Simulation summary

crystal	symmetry	system	measured	method	remark	result
monoclinic HfSSe	P21/m	tellurium-on-sulfur substitution (Te_S), 1 out of 8	-	r2SCAN+D3(BJ)	-	unit-cell edge length a 6.189 angstrom; b lattice parameter 3.702 angstrom; c 6.408 angstrom; mean dopant–neighbour distance over the 3 closest atoms 2.860 angstrom; volumetric strain based on volume per atom 2.809 %
Zr3Ti2Si3	P63/mcm	Hf substituting for Ti, 25% Hf	-	DFT-PBEsol	-	D(E) averaged from about 0.4 eV below to about 0.4 eV above EF 0.572 states/eV per atom
rhombohedral InGaO3	R-3	-	InGaO3 (β-Ga2O3 type, C2/m): band gap 3.3 eV (approximate)	HSE06@PBE	-	calculated minimum direct band gap 3.536 eV
monoclinic Ba2SrHf3O9	P2/m	neutral hafnium vacancy (V_Hf) (site 1 of 2), supercell of 30 atoms	-	DFT-PBEsol	doubtful	net spin magnetisation per cell 3.998 μ_B
tetragonal ordered ZnTe0.5Se0.5	P-4m2	-	-	DFT-PBEsol	doubtful	static dielectric constant 11.2
triclinic SnPbSi3Ge5	P1	-	-	DFT-PBEsol	-	ΔE_mix vs. C2 Sn2Si3Ge5 and C2 Pb2Si3Ge5 0.895 meV per atom
(110) orthorhombic KFe2S3 surface	Cmcm	20.0 Å slab	-	DFT-r2SCAN	doubtful	electron work function 3.82 eV
(100) monoclinic CsAg3S2 surface	C2/m	7.3 Å slab	-	DFT-r2SCAN	-	average nearest-neighbor distance ⟨dNN⟩ 2.616 angstrom; distance between the top and bottom atomic planes of the slab 7.184 angstrom; shortest interatomic distance d_min 2.360 angstrom